Relaxed structures from a DFT study of interstitial Au in Ta2O5 (C2/c)

They can include metastable forms and reference structures, such as a clean host or a free molecule. Learned potentials proposed many of the starting structures, and made any amorphous part.

A periodic cell (AuO50Ta20, charge +2, atomic moments summing to 0.9 μB), relaxed in r2SCAN with forces of up to 0.31 eV/Å left:
71
Lattice="6.4114 -7.3006 0.0282 -7.7548 -2.4335 5.341 -5.068 -7.3006 -5.3974" pbc="T T T"
Ta -0.75 -13.37 -4.108
Ta -3.685 -10.974 -3.961
O -5.414 -6.821 -4.033
Ta -3.64 -6.096 -3.971
O -1.813 -14.941 -3.413
O -1.825 -10.13 -3.363
O 2.122 -11.884 -2.841
O -4.324 -9.468 -2.847
O -7.168 -9.971 -2.654
O -0.798 -7.55 -2.607
O -0.79 -12.457 -2.514
O -3.306 -11.831 -2.011
O 3.081 -9.332 -1.978
O -3.299 -6.956 -2.017
Ta -7.937 -8.477 -1.645
O -6.076 -12.645 -1.357
Ta -1.47 -10.951 -1.416
O 0.298 -10.226 -1.363
Ta -1.473 -6.075 -1.424
Ta -4.321 -13.389 -1.32
Ta 2.081 -10.905 -1.278
Ta -4.285 -8.507 -1.284
O -6.125 -7.819 -1.342
O 0.316 -5.364 -1.329
Ta 2.105 -5.999 -1.177
O -2.464 -14.262 -0.702
O -8.926 -11.885 -0.709
O -2.494 -9.389 -0.701
O 3.931 -6.906 -0.655
O -2.472 -4.509 -0.722
O -4.973 -14.88 -0.178
O 1.424 -7.564 -0.16
O -4.976 -5.126 -0.193
O -4.981 -9.991 -0.129
O -7.851 -9.745 -0.115
O 1.398 -2.697 -0.131
O -1.473 -7.033 0.138
O -1.441 -2.118 0.132
O -7.828 -14.31 0.165
O -1.454 -11.886 0.169
O -10.347 -10.073 0.646
O -3.975 -2.775 0.643
O -3.977 -12.514 0.676
O -3.979 -7.613 0.67
O 2.444 -5.201 0.704
Au -6.959 -8.35 1.002
Ta -8.588 -11.092 1.239
Ta -2.094 -3.623 1.177
O -6.767 -11.679 1.35
O -0.387 -9.264 1.303
Ta -2.148 -8.525 1.261
Ta -8.617 -6.005 1.255
O -0.36 -4.41 1.318
Ta -4.981 -11.002 1.427
Ta 1.371 -8.559 1.382
Ta -4.813 -5.957 1.429
O -6.699 -6.491 1.644
O -3.179 -10.054 2.003
O -9.548 -7.628 1.956
O -3.091 -5.185 2.007
O -5.696 -9.419 2.52
O 0.743 -7.044 2.513
O -5.577 -4.476 2.505
O -2.12 -7.565 2.832
O -8.631 -5.089 2.825
O -4.654 -2.063 3.333
O -4.609 -6.941 3.374
Ta -2.801 -10.852 3.946
O -1.023 -10.191 4.026
Ta -2.77 -6.075 3.97
Ta -5.667 -3.621 4.116
